PBEsol + non-self-consistent spin-orbit coupling on rescaled r2SCAN geometries gives a suspended (100)-oriented film, 0.69 nm in thickness, of niobium arsenide in I4₁md (4 atomic planes, ordered array of 2.4 F adatoms per nm² on the upper surface, at 300 K, current flow in the [010] direction) (remark: not checked against measurements; a slightly lower magnetic state may exist; for the clean film: a slightly lower magnetic state may exist) a ballistic conductance ratio G/G_clean (same crystallographic direction) of 0.761.
r2SCAN meta-GGA gives a free-standing 0.71 nm thick (111) film of Al3Sc in Pm-3m (3 atomic layers, with 3.5 O atoms/nm² adsorbed in an ordered layer on the top face, 300 K, current along [1-21]) (remark: not checked against measurements; for the clean film: very sensitive to the Fermi level) a ballistic conductance ratio G/G_clean (same crystallographic direction) of 1.37.